Simulation summary

crystal; symmetry; case; method; result
GaHSnSr; No. 156; Bi_Sn center, on 1 of 9 sublattice sites; DFT-PBEsol; theoretical gap between the highest occupied and lowest unoccupied levels 0.000 eV
In4AlGaN6; Cm; neutral In vacancy (site 1 of 4), 36-atom cell; DFT-PBE; theoretical gap between the highest occupied and lowest unoccupied levels 0.000 eV
Ge2SiSn; No. 156; P_Ge center (site 5 of 6), P doping level: 5.56%; DFT-PBEsol; theoretical gap between the highest occupied and lowest unoccupied levels 0.000 eV
GaInP2; No. 156; Ru_Ga center (site 1 of 3), on 1 of 9 sublattice sites; PBE0; theoretical gap between the highest occupied and lowest unoccupied levels 0.000 eV
zinc-blende AsGa; -; Sb_As center, on 1 of 16 sublattice sites; DFT-PBE; theoretical gap between the highest occupied and lowest unoccupied levels 0.069 eV
Ga4InSb5; No. 8; neutral V_Ga center (site 3 of 4), cell size N_atoms = 30; PBE+D3(BJ); theoretical gap between the highest occupied and lowest unoccupied levels 0.000 eV
Ge2STe; No. 8; I_S center, -2% biaxial strain in the (100) plane ({0001} of the parent hexagonal lattice), 1 in 9 substituted; DFT (LDA); "theoretical gap between the highest occupied and lowest unoccupied levels 0.000 eV; theoretical max. energy gap near E_F 0.213 eV"
As3In4P; No. 8; Si_As center (site 4 of 4), Si doping level: 8.33%; PBEsol+D3; theoretical gap between the highest occupied and lowest unoccupied levels 0.000 eV
delafossite CuO2Sc; No. 166; neutral V_Cu center, cell size N_atoms = 28; DFT-PBE; theoretical gap between the highest occupied and lowest unoccupied levels 0.000 eV
PdTe2; No. 205; neutral V_Pd center, cell size N_atoms = 24; r2SCAN+rVV10; theoretical gap between the highest occupied and lowest unoccupied levels 0.000 eV
Mo4S4SeTe3; No. 156; -; DFT-r2SCAN; theoretical gap between the highest occupied and lowest unoccupied levels 0.000 eV
Hf2O8TiV; No. 6; Cl_O center (site 3 of 8), on 1 of 16 sublattice sites; DFT-HSE06; "theoretical gap between the highest occupied and lowest unoccupied levels 2.182 eV; net spin magnetisation per cell 3 Bohr magnetons; largest single-site spin moment (m_max) 1.310 Bohr magnetons"